Simulation summary

Compound & Symmetry & System & Method & Result \\
\hline
Cs5PtSb2 & R-3m & 121Sb Mössbauer spectrum & r2SCAN+rVV10 & isomer shift against InSb (Sb) 0.79 mm/s; quadrupole coupling (Sb) 2.99 mm/s; field gradient Vzz (Sb) -6.81 ×10²¹ V/m²; field gradient's asymmetry (Sb) 0.00 \\
C20H28Cl2CoN8O12 & P-1, triclinic & - & r2SCAN+rVV10 & electron density of states mass 10 m_e; effective density of conduction states at 300 K 8e+20 per cm³; distance to the next conduction band of its spin 0.60 eV; distance to the conduction bottom of the other spin 0.60 eV; hole density of states mass 17 m_e; effective density of valence states at 300 K 1.8e+21 per cm³ \\
Y3Ga3Al2 & Cmcm, orthorhombic & - & DFT-r2SCAN & resistivity times mean free path along worst axis 40.1 ×10⁻¹⁶ Ω m²; spin polarisation of current 8 % \\
Ba2PuHfO6 & R-3, rhombohedral & - & r2SCAN+U & site moments (Pu) 3.56 μB \\
Sn2SeS & Pmn2_1, orthorhombic & - & r2SCAN+rVV10 & field gradient Vzz (Se) -6.38 ×10²¹ V/m²; field gradient's asymmetry (Se) 0.25; field gradient Vzz (S) -4.63 ×10²¹ V/m²; field gradient's asymmetry (S) 0.14; quadrupole coupling size (S) 7.77 MHz; highest NQR line (S) 3.90 MHz \\
YIn2AlS6 & C2/c, monoclinic & - & r2SCAN+rVV10 & energy above hull 91 meV/atom; cohesive energy 4.41 eV/atom; density 3.66 g/cm³ \\
CaNiIn & C2/m, monoclinic & - & DFT-r2SCAN & states at the Fermi level 0.48 per eV per atom \\
Y2Hf3Ge4 & P4_12_12, tetragonal & - & DFT-r2SCAN & nearest neighbours (Hf–Ge) 2.70 Å; nearest neighbours (Y–Ge) 2.89 Å \\
CsCaSb & P4/nmm, tetragonal & - & r2SCAN+rVV10 & bulk over shear modulus 2.19; longitudinal sound speed 2.89 km/s; transverse sound speed 1.54 km/s; mean sound speed 1.72 km/s; Debye temperature 147 K; minimum lattice thermal conductivity 0.27 W/(m K) \\
V2W3Al & C2/m & - & DFT-r2SCAN & nearest neighbours (V–V) 2.60 Å; nearest neighbours (V–W) 2.61 Å; nearest neighbours (W–Al) 2.67 Å \\
Ag4Zn & C2/m & - & DFT-r2SCAN & interband ε2 (0.5 eV) 62; interband ε2 (0.75 eV) 31; interband ε2 (1 eV) 14; interband ε2 (1.25 eV) 7.1; interband ε2 (1.5 eV) 4.5; interband ε2 (2 eV) 2.2 \\
LiV3O6 & P1, triclinic & - & DFT-HSE06 & calculated band gap 2.29 eV \\
MnNiIr6 & P4/mmm & - & DFT-r2SCAN & sizes of spin moments (with spin-orbit coupling, Mn) 3.27 μB; sizes of spin moments (with spin-orbit coupling, Ni) 0.96 μB; sizes of spin moments (with spin-orbit coupling, Ir) 0.33 μB; net spin moment (with spin-orbit coupling) 0.26 μB per formula unit \\
CaMg9Pt2 & I41/amd & - & DFT-r2SCAN & unscreened plasma energy of free electrons 3.74 eV; least unscreened plasma energy over polarisations 3.48 eV; lowest plasmon 10.93 eV; plasmonic quality −ε1/ε2 at 633 nm 1.2; sunlight absorbed by an opaque piece 23 %; daylight through a 10 nm film 32 % \\
PdBiSb & Pmn2_1, orthorhombic & - & r2SCAN+rVV10 & electrons per atom (filled shells, Pd 4d) 9.2; band centre from the Fermi level (filled shells, Pd 4d) -3.79 eV; electrons per atom (filled shells, Bi 6s) 1.8; band centre from the Fermi level (filled shells, Bi 6s) -11.08 eV; electrons per atom (filled shells, Bi 6p) 3.1; band centre from the Fermi level (filled shells, Bi 6p) -2.99 eV \\
Pr2GeI2 & P-3m1 & - & r2SCAN+rVV10 & formation energy -1.44 eV/atom \\